Task: estimate the r²SCAN result for Cu6Al19S32 (P-42m).
Answer: density 2.79 g/cm³, energy above competing phases 21 meV/atom, cohesive energy 4.37 eV/atom and states at Fermi level 0.26 per eV per atom

Task: estimate the r²SCAN result for FMo3O35Sc17Tc (P1, no. 1).
Answer: density 4.44 g/cm³, energy above competing phases 39 meV/atom and cohesive energy 6.75 eV/atom

Q: What does r²SCAN+rVV10 give for GeHfNa2O5 (P2_1/c, no. 14)?
A: The density is 5.39 g/cm³, the energy above competing phases is 2 meV/atom and the cohesive energy is 5.63 eV/atom.

Task: estimate the r²SCAN result for Zr2(CN2)N2 (Immm).
Answer: density 3.92 g/cm³, energy above competing phases 21 meV/atom and cohesive energy 6.71 eV/atom

Task: estimate the r²SCAN+U result for HoMn2O4 (holmium manganese oxide) (P2/m, no. 10).
Answer: density 6.35 g/cm³ and energy above competing phases 38 meV/atom

Task: estimate the r²SCAN result for MgZrSb (magnesium zirconium antimonide) (P4/nmm, no. 129).
Answer: density 5.64 g/cm³, energy above competing phases -38 meV/atom, cohesive energy 3.95 eV/atom and states at Fermi level 0.24 per eV per atom

Task: estimate the r²SCAN result for Fe4CoAs4 (iron cobalt arsenide) (I4/m, no. 87).
Answer: density 7.20 g/cm³, energy above competing phases 110 meV/atom, cohesive energy 3.92 eV/atom and states at Fermi level 0.40 per eV per atom

Task: estimate the r²SCAN result for Gd3O12Sb5 (I-43m, no. 217).
Answer: density 6.55 g/cm³, energy above competing phases -43 meV/atom and cohesive energy 5.31 eV/atom

Task: estimate the r²SCAN+U result for Bi11O42Te4W4Y (P1, no. 1).
Answer: density 8.67 g/cm³

Task: estimate the r²SCAN result for SrCr3O4 (Pm-3n).
Answer: density 5.36 g/cm³, energy above competing phases 150 meV/atom and cohesive energy 5.15 eV/atom

Q: What does r²SCAN give for HfGe (Cmcm)?
A: The density is 11.51 g/cm³, the energy above competing phases is 23 meV/atom, the cohesive energy is 5.79 eV/atom and the states at Fermi level is 0.30 per eV per atom.

Task: estimate the r²SCAN result for W4PtC3 (P-6m2).
Answer: density 17.11 g/cm³, energy above competing phases 36 meV/atom, cohesive energy 7.71 eV/atom and states at Fermi level 0.25 per eV per atom